First-principles data

formula & symmetry & case & theory & result \\
\hline
(011)-oriented Gd2O15W4 surface & P2_1/c & O-terminated, with 2 O beneath & r2SCAN meta-GGA & displacement of surface oxygen atoms away from the middle of the slab -0.05 Å \\
Ge3O9Sb2 & P6_3/m & Sn_Sb defect & r²SCAN+rVV10 with HSE06 band edges & E(+1/0) - E_VBM 1.03 eV; E_CBM - E(+1/0) 3.44 eV; E(0/-1) - E_VBM 1.81 eV; E_CBM - E(0/-1) 2.66 eV \\